Calculated properties

| Crystal | Space group | System | Method | Result | experimental value |
|---|---|---|---|---|---|
| Ag4TiMg | Cmmm, no. 65 | +1.5% uniaxial strain along [100], other dimensions held | r2SCAN+SOC | D(E) averaged from about 0.2 eV below to about 0.2 eV above E_F 0.456 states/eV per atom | - |
| PdAg6 | R-3, no. 148 | - | LDA | V/N 15.8 Å^3/atom | - |
| Ga2Rh2ZrHfMg2 | P-4m2, no. 115 | P-4m2 order with 67% unlike pairs | PET-MAD-S 1.6 (machine-learned potential) | relative energy taking the P-4m2 atomic ordering with 100% unlike-species pairs as zero 41.83 meV atom⁻¹ | - |
| Pd5Pt2Fe2Mn | P4mm, no. 99 | -2.4% biaxial strain in the (001) plane | r2SCAN | D(E) averaged from about 0.2 eV below to about 0.2 eV above E_F 0.780 states/eV per atom; spin polarization ratio near the Fermi energy -40.49 %; max. atomic spin moment m_s 3.961 μ_B | - |
| Co2IrW | Cmcm, no. 63 | +1.6% biaxial strain in the (010) plane | PBEsol | D(E) averaged from about 0.2 eV below to about 0.2 eV above E_F 0.807 states/eV per atom; spin polarization ratio near the Fermi energy 1.14 %; max. atomic spin moment m_s 0.333 μ_B; E_strained − E_unstrained 12.04 meV atom⁻¹; average in-plane stress (σ_xx + σ_yy)/2 (tensile > 0) 9.657 GPa | - |
| Co8P8Te5Se3 | P1, no. 1 | -1% biaxial strain in the (001) plane | PBEsol | V/N 15.3 Å^3/atom | - |
| RuNi2Si4 | R-3m | - | r2SCAN | D(E) averaged from about 0.2 eV below to about 0.2 eV above E_F 0.422 states/eV per atom | - |
| C25H23NS | C2, no. 5 | - | HSE06+D3(BJ) | calculated minimum direct band gap 2.682 eV | - |
| GaInSc2O6 | R3, no. 146 | - | PBEsol | bulk modulus B 185 GPa | - |
| Zr2SrBaAs4O16 | C2/m, no. 12 | +3.6% shear strain between [010] and [001] | PET-OMat-S (machine-learned potential) | E_strained − E_unstrained 1.983 meV atom⁻¹; shear component of the stress tensor 1.066 GPa | - |
| C2H6Hg | P21/c, no. 14 | +1.12% shear strain between [001] and [010] | HSE06+D3 | nearest-neighbor distance averaged over all atoms 1.204 Å; min. Hg–1NN distance 2.105 Å; longest Hg–X distance (X = first-shell neighbor) 2.106 Å | - |
| Ti2MoPd | P4/mmm | - | revTPSS | calculated E_gap 0.00 eV | - |
| Sn4Cu2Ag | C2/m, no. 12 | - | HSE12 | calculated E_gap 0.00 eV | - |
| Al5InP2As4 | P3m1, no. 156 | -1.5% biaxial strain in the (0001) plane, other dimensions held | PBEsol | electron effective mass m* 0.33 m0 | - |
| Zr4GaB | P4/mcc | at 2.5 GPa | PBEsol | calculated E_gap 0.00 eV | - |
| UAsSe | I4/mmm | - | LDA | D(E) averaged from about 0.2 eV below to about 0.2 eV above E_F 1.938 states/eV per atom; spin polarization ratio near the Fermi energy 72.80 %; max. atomic spin moment m_s 1.811 μ_B | UAsSe (ZrSiS type, P4/nmm): ordered moment = 1.5 μB (for U) |